Calculated properties

Task: estimate the r2SCAN-D4/SMD//B3LYP-D4 result for the aqueous cleavage of the Si-O bond of Si(C(CH3)3)(CH3)2-OSiH3 (a cluster model of a silylated oxide or low-k film) by HF2⁻ (3 further explicit waters, etchant at 1 mol/L, direct path with no adduct) (remark: this method missed its lab check; the change with temperature is unreliable).
Answer: log10 of the Eyring rate per bond in s⁻¹ (80 °C, 1 mol/L of etchant) -3.5

Q: What does r2SCAN-D4/SMD//B3LYP-D4 give for the aqueous cleavage of the Ta-O bond of TaO(OH)2-OTaO(OH)2 (a cluster model of Ta2O5) by H3PO4 (1 further explicit water, etchant at 1 mol/L, a path on which the metal first binds the new group) (remark: this method missed its lab check; the change with temperature is unreliable; the metal has fewer neighbors than in many solids, so may react far more easily than its film; the metal may hold too few waters; ωB97M-V's barriers on metals are below measured ones; forms with a further bridge, which can be much lower, were left out)?
A: The log10 of the Eyring rate per bond in s⁻¹ (80 °C, 1 mol/L of etchant) is 3.9 and the log10 of the Eyring rate per bond in s⁻¹ (160 °C, 1 mol/L of etchant) is 5.5.

Task: estimate the DLPNO-CCSD(T)/CBS//B3LYP-D4 plus ωB97M-V/SMD solvation result for the aqueous reaction of the F⁻ ion with B(OH)$_{2}$-OSi(OH)$_{3}$ (a cluster representing borosilicate glass) that breaks the B-O bond (2 extra explicit H2O, [etchant] = 1 M, associative pathway) (remark: this method missed its lab check; the change with temperature is unreliable).
Answer: log10 of the Eyring rate per bond in s⁻¹ (80 °C, 1 mol/L of etchant) 2.0

Q: What does LC-ωPBE-D3(BJ)/SMD//B3LYP-D4 give for Ga–As bond cleavage in GaCl$_{2}$(H$_{2}$O)-AsH$_{2}$ (a cluster model of GaAs) by OH⁻ in aqueous solution (3 more waters included explicitly, 1 mol dm⁻³ etchant, proceeds by hydrolysis) (remark: this method missed its lab check; the metal has fewer neighbors than in many solids, so may react far more easily than its film; the metal may hold too few waters; ωB97M-V's barriers on metals are below measured ones)?
A: The log10 of the Eyring rate per bond in s⁻¹ (25 °C, 1 mol/L of etchant) is -6.2.

Q: What does LC-ωPBE-D3(BJ)/SMD//B3LYP-D4 give for the aqueous cleavage of the Ge-O bond of Ge(GeH3)(OH)2-OGeH3 (a cluster model of germanium's native oxide) by HF with H3O⁺ (3 further explicit waters, etchant at 1 mol/L, its parts already together, associative path) (remark: this method missed its lab check; the change with temperature is unreliable)?
A: The log10 of the Eyring rate per bond in s⁻¹ (80 °C, 1 mol/L of preassociated etchant) is 7.1.